DFT results

hybrid DFT (HSE06) gives Al$_2$SrTe$_4$ (Cccm) an a-axis length of 6.737 Å, a length of lattice vector b of 11.82 Å and a unit cell dimension c of 11.85 Å. DFT (r2SCAN) gives an indium atom occupying a zinc lattice site (6-fold site) in Zn$_2$Sc (P6$_3$/mmc) (1 in 24) an a-axis length of 5.244 Å, a unit cell dimension c of 8.458 Å, a ⟨d$_{NN}$⟩ (dopant site, 6-fold coordination) of 2.721 Å and a ΔV/V (per-atom volumes) of 1.609 %. DFT (r2SCAN) predicts that a tantalum atom occupying a titanium lattice site in Mn$_2$TiGe (Fm$\bar{3}$m) (1 in 8) (remark: doubtful) has an a-axis length of 6.082 Å, a ⟨d$_{NN}$⟩ (dopant site, 8-fold coordination) of 2.637 Å and a ΔV/V (per-atom volumes) of 0.577 %. hybrid DFT (HSE06) gives a germanium atom occupying a nitrogen lattice site (4-fold site) in TaLaN$_2$O (P2$_1$/m) (1 in 12) an a-axis length of 5.740 Å, a length of lattice vector b of 3.924 Å, a unit cell dimension c of 8.228 Å, a mean separation between the doped site and its nearest neighbour (NN) of 2.548 Å and a ΔV/V (per-atom volumes) of -0.113 %. DFT (r2SCAN) predicts that Bi substituting for Sn (site 2 of 5) in Sn5Ge8Si (Cm) (1 in 15) has an a-axis length of 7.365 Å, a length of lattice vector b of 4.244 Å, a unit cell dimension c of 24.48 Å, a ⟨d$_{NN}$⟩ (dopant site, 4-fold coordination) of 2.733 Å and a ΔV/V (per-atom volumes) of 1.110 %. DFT (r2SCAN) gives Pb$_4$CaS$_5$ (I4/m) an a-axis length of 9.377 Å and a unit cell dimension c of 5.925 Å. DFT (r2SCAN) gives ordered Mg$_{0.25}$Zn$_{0.75}$S (P$\bar{4}$3m) an a-axis length of 5.458 Å. DFT (r2SCAN) predicts that a lutetium atom occupying an yttrium lattice site in ScY$_4$Se$_4$ (I4/m) (1 in 16) has an a-axis length of 8.818 Å, a unit cell dimension c of 5.707 Å, a ⟨d$_{NN}$⟩ (dopant site, 5-fold coordination) of 2.803 Å and a ΔV/V (per-atom volumes) of -0.419 %. DFT (r2SCAN) predicts that SnCa$_3$Se$_4$ (Cmmm) has an a-axis length of 8.479 Å, a length of lattice vector b of 11.97 Å and a unit cell dimension c of 4.223 Å. DFT (PBEsol) gives a tin atom occupying an iodine lattice site (site 3 of 4) in PdBaI$_4$O$_{12}$ (P1) (25% Sn) an a-axis length of 5.651 Å, a length of lattice vector b of 7.522 Å, a unit cell dimension c of 7.480 Å and a ⟨d$_{NN}$⟩ (dopant site, 3-fold coordination) of 2.017 Å. DFT (r2SCAN) predicts that a carbon atom occupying a nitrogen lattice site (site 4 of 6) in MoZr$_4$HfN$_6$ (P3m1) (1 in 24) has an a-axis length of 3.128 Å, a unit cell dimension c of 16.49 Å, a ⟨d$_{NN}$⟩ (dopant site, 6-fold coordination) of 2.265 Å and a ΔV/V (per-atom volumes) of 0.311 %. DFT (r2SCAN) predicts that Cu substituting for Pd in Fr2PdF4 (P4/mmm) (1 in 4) has an a-axis length of 6.674 Å, a unit cell dimension c of 4.105 Å, a ⟨d$_{NN}$⟩ (dopant site, 4-fold coordination) of 1.876 Å and a ΔV/V (per-atom volumes) of -0.241 %.